Calculated properties

1. Ruddlesden-Popper Ba2O4Sn, uniaxially strained by +4.5% along [100]: DFT (PBEsol) (remark: without LO-TO splitting) highest-frequency Γ mode without LO–TO splitting 623 cm^-1
2. orthorhombic Ca2GaPt2 in Immm: hybrid DFT (HSE06) B_0 83 GPa